DFT results

Ti6Co5Pt [Immm] was studied in DFT-r2SCAN, where its unsigned on-site spin magnetic moment (Co, w/ SOC) equals 1.51 μB and its total spin mag. moment incl. SO coupling equals 6.06 μB per formula unit.
monoclinic hafnium disulphide [P21/m] was studied in DFT-r2SCAN, where its conduction-band effective mass equals 0.44 m0.